Calculated properties

gaseous As(OEt)2 (name: diethoxoarsenic) was studied in G0W0@ωB97X-D3(BJ)//ωB97X-D3(BJ) (remark: not checked against measurements), where its EB of occupied level 19 (numbered from the HOMO, degenerate levels grouped) equals 19.1 eV, its EB of occupied level 20 (numbered from the HOMO, degenerate levels grouped) equals 20.5 eV, its EB of occupied level 21 (numbered from the HOMO, degenerate levels grouped) equals 20.8 eV, its EB of occupied level 22 (numbered from the HOMO, degenerate levels grouped) equals 24.2 eV, its EB of occupied level 23 (numbered from the HOMO, degenerate levels grouped) equals 30.4 eV and its EB of occupied level 24 (numbered from the HOMO, degenerate levels grouped) equals 31.2 eV. Within G0W0@ωB97X-D3(BJ)//ωB97X-D3(BJ), gaseous Ru(allyl)(CO) (name: (allyl)(carbonyl)ruthenium) (remark: not checked against measurements) is found to have an EB of occupied level 19 (numbered from the HOMO, degenerate levels grouped) of 25.2 eV and an EB of occupied level 20 (numbered from the HOMO, degenerate levels grouped) of 33.6 eV. Within G0W0@ωB97X-D3(BJ)//ωB97X-D3(BJ), gaseous IrCp(OH2) (name: aqua(cyclopentadienyl)iridium) (remark: not checked against measurements; a ground state's spin is unsure) is found to have an EB of occupied level 19 (numbered from the HOMO, degenerate levels grouped) of 22.2 eV, an EB of occupied level 20 (numbered from the HOMO, degenerate levels grouped) of 26.6 eV and an EB of occupied level 21 (numbered from the HOMO, degenerate levels grouped) of 34.0 eV. Within G0W0@ωB97X-D3(BJ)//ωB97X-D3(BJ), gaseous Ru(acac)2(CO) (name: bis(acetylacetonato)(carbonyl)ruthenium) (remark: not checked against measurements) is found to have an EB of occupied level 19 (numbered from the HOMO, degenerate levels grouped) of 14.8 eV, an EB of occupied level 20 (numbered from the HOMO, degenerate levels grouped) of 14.9 eV, an EB of occupied level 21 (numbered from the HOMO, degenerate levels grouped) of 15.0 eV, an EB of occupied level 22 (numbered from the HOMO, degenerate levels grouped) of 15.0 eV, an EB of occupied level 23 (numbered from the HOMO, degenerate levels grouped) of 15.3 eV and an EB of occupied level 24 (numbered from the HOMO, degenerate levels grouped) of 16.1 eV.